DFT results

Q: What does revPBE+D3 give for delafossite CuAlO$_{2}$ (space group R$\bar{3}$m, No. 166) (remark: of the electrons alone, at long wavelengths)?
A: The RI is 2.38 and the birefringence is 0.344.

Task: estimate the r²SCAN0 result for α-Bi$_{2}$O$_{2}$(SeO$_{3}$) (remark: of the electrons alone, at long wavelengths).
Answer: RI 2.04 and birefringence 0.113

Q: What does DFT-r2SCAN give for Be$_{3}$Al$_{2}$Si$_{6}$O$_{18}$ beryl (remark: of the electrons alone, at long wavelengths)?
A: The RI is 1.55.
Experiment gives Be3Al2Si6O18 (P6/mcc) a refractive index of 1.58 (beryl, single crystal, at 589 nm).

Q: What does r²SCAN+D3 give for perovskite KZnF$_{3}$ (space group Pm$\bar{3}$m, No. 221) (remark: of the electrons alone, at long wavelengths)?
A: The RI is 1.51 and the birefringence is 0.000.
When KZnF3 (Pm-3m) is measured, the refractive index is 1.53 (at 589 nm).

Task: estimate the r²SCAN0 result for rock-salt CaS (space group Fm$\bar{3}$m, No. 225) (remark: of the electrons alone, at long wavelengths).
Answer: RI 2.06 and birefringence 0.000

Q: What does revPBE give for triclinic Ag$_{6}$Mo$_{10}$O$_{33}$ (space group P$\bar{1}$, No. 2) (remark: it relaxed far from the starting structure; of the electrons alone, at long wavelengths)?
A: The RI is 1.84 and the birefringence is 0.173.

Task: estimate the DFT-r2SCAN result for zinc-blende AgI (geometry: r2SCAN-rVV10) (remark: of the electrons alone, at long wavelengths).
Answer: RI 2.17 and birefringence 0.000
As measured, it has a refractive index of 2.22 (sphalerite, at 589 nm). As measured, AgI (iodyrite, P63mc) has a size of the birefringence of 0.01 (single crystal, at 589 nm).

Q: What does DFT-r2SCAN give for HgSb4S8 (space group C2/c) (on the r2SCAN+D4 structure) (remark: of the electrons alone, at long wavelengths)?
A: The RI is 3.15 and the birefringence is 0.626.

Q: What does DFT-HSE06 give for cubic RbCoF$_{3}$ (space group Pm$\bar{3}$m, No. 221) (cell and ions relaxed in r2SCAN+U) (remark: on the structure from r²SCAN+U, of the electrons alone, at long wavelengths)?
A: The RI is 1.54 and the birefringence is 0.000.
Experiment gives it a refractive index of 1.511 (at 589 nm).

Task: estimate the DFT-PBE result for CaV2O6 (space group C2/m) (remark: it relaxed far from the starting structure; of the electrons alone, at long wavelengths).
Answer: RI 1.93 and birefringence 0.310

Q: What does PBE0 give for GdAlO$_{3}$ perovskite (space group Pnma, No. 62) (remark: of the electrons alone, at long wavelengths)?
A: The RI is 1.97 and the birefringence is 0.0267.

Task: estimate the PBE0 result for monoclinic CaTe$_{2}$O$_{5}$ (space group P2$_{1}$/c, No. 14) (remark: of the electrons alone, at long wavelengths).
Answer: RI 1.81 and birefringence 0.153

Task: estimate the BLYP result for B1 MgS (remark: of the electrons alone, at long wavelengths).
Answer: RI 2.28 and birefringence 0.000
Experiment gives MgS (Fm-3m) a refractive index of 2.268 (at 589 nm, 298 K).

Task: estimate the r²SCAN+rVV10 with independent particles and G0W0's gap result for orthorhombic GeS (space group Pnma, No. 62) (geometry: r2SCAN-rVV10) (remark: at long wavelengths).
Answer: RI 3.17 and birefringence 0.0637
Measurements on GeS (Pnma) find a refractive index of 3.5 (single crystal, 298 K, zero-frequency limit, electronic part only).

Q: What does r²SCAN with independent particles and HSE06's gap, at long wavelengths give for eulytite-type Bi$_{4}$Ge$_{3}$O$_{12}$ (r2SCAN-optimized structure)?
A: The RI is 2.01 and the birefringence is 0.000.
In experiments on Bi4Ge3O12 (I-43d), the refractive index is 2.15 (undoped).

Q: What does DFT-HSE06 give for Ba2GdNbO6 (space group I4/m) (on the r2SCAN+D4 structure) (remark: on the structure from r²SCAN+D4, of the electrons alone, at long wavelengths)?
A: The RI is 2.07 and the birefringence is 0.0167.